PBE0 run on monoclinic gadolinium tantalum oxide GdTaO4 (space group P2/c, monoclinic), substitutional Ru impurity at the Ta site, 1 of 4 replaced (remark: doubtful) finished: calculated width of the largest electronic gap close to E_F = 3.288 eV
r2SCAN meta-GGA run on Lu4Ru7Ge6 (space group Im-3m), neutral Ru-on-Lu antisite, 34-atom cell, from the pure elements finished: formation energy E_f = 3.12 eV
GW (G₀W₀@r²SCAN) run on ferroelectric TaLiO3 finished: calculated width of the largest electronic gap close to E_F = 5.612 eV, calculated electronic gap between occupied and empty levels = 5.612 eV; vs experiment: band gap 4.6 eV
r2SCAN meta-GGA run on trigonal strontium iridium oxide SrIr2O6 (space group P-31m, trigonal) finished: E_form = -1.39 eV/atom
rVV10 run on monoclinic PtTaSe3Te (space group Cm, monoclinic), two-dimensional crystal, 2-layer-thick film finished: cleaving energy = 0.47 J/m2
HSE06 hybrid DFT run on Cd3Zn2S5 (space group Imm2), (100) surface, 4.0 Å film finished: IP = 6.65 eV
GGA-PBEsol run on monoclinic lead cadmium sulfide Pb5CdS6 (space group C2/m, monoclinic) (remark: without LO-TO splitting) finished: highest Γ-point phonon frequency = 243 cm⁻¹
SOGGA run on monoclinic ordered Hf0.4Zr0.2Ti0.4S2 (space group C2/m, monoclinic) finished: m_h* (harmonic average over directions) = 0.608 mₑ